With HSE06, we obtain for trigonal strontium vanadium zinc fluoride SrVZnF6 (space group P312, no. 149) a volume of 14.7 Å3/atom.
Calculations on a Hf-for-Ta substitution (Hf_Ta) (site 3 of 3) in trigonal Ta-Mo compound Ta5Mo4 (space group P-3m1, no. 164) (site fraction 1/20) with PET-OMat-S (machine-learned potential) yield a substitution energy of 0.48 eV.
With SCAN+rVV10, we obtain for a Ba-for-Sr substitution (Ba_Sr) (14-fold site) in orthorhombic Sr-Pd compound Sr3Pd (space group Cmcm, no. 63) (site fraction 1/18) (remark: doubtful: it includes the strain energy of another functional's geometry) a substitution energy of 0.07 eV.
With r2SCAN+rVV10, we obtain for a Ta-for-Ti substitution (Ta_Ti) in rhombohedral Ti-Co-Ni compound Ti2Co3Ni (space group R-3m, no. 166) (site fraction 1/8) (remark: doubtful: the cells may be in different spin or electronic states, so their differences needn't come from the stated change) a density of states within about 0.4 eV of the Fermi energy of 0.974 states/eV per atom.
With PBEsol+DMFT, we obtain for tetragonal Ti-Cr-Co compound TiCrCo2 (space group P4/mmm, no. 123) a largest long-lived d-shell local moment in the paramagnetic state of 3.031 μB and a max. d-shell μ_inst of 3.400 μB.
With PET-OMat-S (machine-learned potential), we obtain for a neutral As vacancy (V_As) (3-fold site) in trigonal Al1 As2 B5 P4 (space group P3m1, no. 156) (pure-element reservoirs, 36-atom supercell) a formation energy E_f of 2.38 eV.
With BEEF-vdW, we obtain for an Au-for-Rh substitution (Au_Rh) (11-fold site) in tetragonal niobium rhodium silicide NbRh5Si (space group P4/mmm, no. 123) (site fraction 1/20) a density of states within about 0.4 eV of the Fermi energy of 0.714 states/eV per atom.
With HSE06, we obtain for CaSnO3 (space group Cmcm) a cell length a of 3.120 Å, a cell parameter along the b axis of 10.37 Å, a cell parameter along the c axis of 7.525 Å, a D_calc of 5.643 g/cm3, a mean NN distance of 2.120 Å and an average distance from Sn to its 6 nearest neighbors of 2.081 Å. Measurements on CaSnO3 (perovskite type, Pnma) find a density of 5.572 g/cm³ (X-ray cell volume).
With vdW-DF2, we obtain for an Ag-for-Ge substitution (Ag_Ge) in chalcopyrite ZnGeP2 (site fraction 1/8) (remark: doubtful: the moment doesn't fit the electron count, so bands are partly filled on this k-mesh) a M_tot per cell of 0.682 μB and a highest spin moment of any atom of 0.060 μB.
Calculations on a neutral Sn vacancy (V_Sn) (site 5 of 7) in monoclinic ordered Sn0.4375Si0.5625 (space group Cm, no. 8) (Si-rich environment, 48 atoms per supercell) with SOGGA11 (remark: doubtful: it includes the strain energy of another functional's geometry) yield a formation energy E_f of 0.38 eV.
Calculations on corundum-type In2O3 with HSE06 yield a strong-absorption onset (α = 10 μm⁻¹) of 3.868 eV, a R(589 nm) of 11.58 %, a refractive index at a wavelength of 589 nm of 2.032, an optical constant k at λ = 589 nm of 0.000, a refractive index at a wavelength of 193 nm of 2.172 and an optical constant k at λ = 193 nm of 0.478. Experiment gives In2O3 (cubic, Tl2O3 type, Ia-3) a refractive index of 2.08 (at 589.3 nm).
Calculations on the (110) facet of tetragonal Ba-Ca-Zn compound BaCa4Zn (space group P4/mmm, no. 123) (10.8 Å thick film) with PBEsol yield an E_vac − EF of 2.71 eV.
Calculations on a neutral O vacancy (V_O) in cubic copper bismuth oxide Cu6BiO8 (space group Fm-3m, no. 225) (supercell of 30 atoms) with r2SCAN yield a density of states within about 0.4 eV of the Fermi energy of 0.536 states/eV per atom.
Calculations on cubic Ga-Bi compound GaBi3 (space group Pm-3m, no. 221) with HSE06 yield a density of states within about 0.4 eV of the Fermi energy of 0.438 states/eV per atom.
With HSE06, we obtain for the (100) facet of orthorhombic strontium sulfide SrS3 (space group Aea2, no. 41) (13.5 Å thick film) an ionisation energy of 5.06 eV.
With PBEsol, we obtain for the (001) surface of MgPd7Sb2As2 (space group C2/m) (15.0 Å film) a density of states within about 0.2 eV of the Fermi energy of 0.480 states/eV per atom.
With PBEsol+DMFT, we obtain for the (110) facet of tetragonal Ir-Co compound Ir4Co5 (space group I4/mmm, no. 139) (11.0 Å thick film) a largest long-lived d-shell local moment in the paramagnetic state of 1.064 μB, a max. d-shell μ_inst of 1.740 μB and a ratio of the quasiparticle effective mass to the band mass of 1.971.
Calculations on a (110)-oriented film of lead oxide PbO2 (roughly 9 Å in thickness, outermost O sites occupied by Se) with r2SCAN yield a theoretical minimum direct energy gap of 0.800 eV.
With r2SCAN, we obtain for Cl substituting for S in MgCd5STe5 (space group P3m1) (1 in 4) (remark: doubtful: the moment doesn't fit the electron count, so bands are partly filled on this k-mesh) a M_tot per cell of 0.778 μB and a highest spin moment of any atom of 0.068 μB.
Calculations on SrPdSi (space group P213) with vdW-DF yield a theoretical band gap of 0.00 eV.
With HSE06, we obtain for a neutral U-on-Zn antisite in UNi4Zn (space group F-43m) (24-atom cell, from the pure elements) (remark: doubtful: it includes the strain energy of another functional's geometry) a formation energy E_f of -2.15 eV.
With r2SCAN, we obtain for the (010) facet of orthorhombic hafnium tantalum niobium oxide Hf2TaNbO8 (space group Cmm2, no. 35) (10.2 Å thick film) a mean NN distance of 1.970 Å, a film thickness measured between the outermost atomic centers of 9.384 Å and a separation of the closest pair of atoms of 1.857 Å.
Calculations on the (11-20) facet of hexagonal Al1 H1 P1 Rb1 (space group P6_3mc, no. 186) (5.9 Å thick film) with HLE17 yield an EA of 2.67 eV.
Calculations on a neutral P-on-In antisite (P_In) (site 4 of 4) in orthorhombic In7 N1 P6 (space group Imm2, no. 44) (pure-element reservoirs, 28-atom supercell) with r2SCAN yield a formation energy E_f of 1.66 eV.